Computed values

Compound  Symmetry  System  Method  Work function [eV]
CaLaNi4Ge2(11-20) slab  P-6m2, #187  film thickness 8.1 Å  HSEsol  3.71
ordered Hf0.75Zr0.25C(110) slab  P4/mmm, #123  film thickness 4.6 Å  HISS  3.11